Simulation summary

Q: What does HSE06 give for BaNiO6SrW in No. 216?
A: The calculated least direct gap is 4.67 eV, the density is 7.37 g/cm³ and the energy above competing phases is 9 meV/atom.

Task: estimate the HSE06 result for KMgP in No. 129.
Answer: calculated least direct gap 2.54 eV

Q: What does r2SCAN+U give for CeO6PtSr2 in No. 14?
A: The calculated least direct gap is 1.80 eV.

Experimentally, Gd2Ge2O7 (phase not stated) has a density of 6.7 g/cm³.
Q: What does HSE06 give for Gd2Ge2O7 in C2/m?
A: The calculated least direct gap is 5.78 eV, the calculated band gap with spin-orbit coupling is 5.77 eV, the density is 5.92 g/cm³ and the energy above competing phases is -35 meV/atom.

Q: What does HSE06 give for Cs2Zn2O3 in C2/m?
A: The calculated least direct gap is 2.80 eV, the calculated band gap with spin-orbit coupling is 2.80 eV, the density is 3.93 g/cm³ and the energy above competing phases is 109 meV/atom.

Q: What does HSE06 give for InSe3Tl2 in No. 72?
A: The calculated least direct gap is 1.10 eV and the calculated band gap with spin-orbit coupling is 0.89 eV.

Task: estimate the HSE06 result for TlSbO2 in Pbcm.
Answer: calculated least direct gap 3.04 eV and calculated band gap with spin-orbit coupling 2.97 eV

Task: estimate the HSE06 result for Bi5O12Ru2 in No. 12.
Answer: calculated least direct gap 1.61 eV

Q: What does r2SCANh give for LiMo6Na3Se8 in No. 2?
A: The calculated least direct gap is 1.93 eV, the calculated band gap with spin-orbit coupling is 1.83 eV, the density is 5.88 g/cm³ and the energy above competing phases is -9 meV/atom.

Q: What does HSE06 give for Ca2LuO6Ta in No. 7?
A: The calculated least direct gap is 6.15 eV.

Task: estimate the HSE06 result for Ba7Ir2O13 in No. 5.
Answer: calculated least direct gap 1.96 eV

Q: What does HSE06 give for AsIn2Se in No. 164?
A: The calculated least direct gap is 0.38 eV and the calculated band gap with spin-orbit coupling is 0.33 eV.